Calculated properties

Within r²SCAN+rVV10, CeMo2O8 (P-3m1, #164) is found to have a distance between the nearest molybdenum and oxygen atoms of 1.70 Å and a distance between the nearest cerium and oxygen atoms of 2.24 Å.
GaY2 (I4/mcm, #140) was studied in r²SCAN, where its plasma frequency equals 3.25 eV, its r.m.s. Fermi speed equals 4.07 ×10⁵ m/s, its electrical resistivity times electron MFP equals 20.2 ×10⁻¹⁶ Ω m², its lowest plasma frequency ωp equals 2.66 eV, its maximum plasma frequency equals 4.18 eV and its ρ0λ along the best axis equals 13.7 ×10⁻¹⁶ Ω m².
LaPdSr (Cmcm, #63) was studied in r²SCAN+rVV10, where its volume-normalised absorption cross-section of a small spherical particle in water over 400–700 nm equals 32 μm²/μm³ and its volume-normalised absorption cross-section of a small spherical particle in water over 700–1350 nm equals 7.9 μm²/μm³.
BaCuLa2S5 (I4/mcm, #140) was studied in HSE, where its calculated bandgap equals 0.00 eV.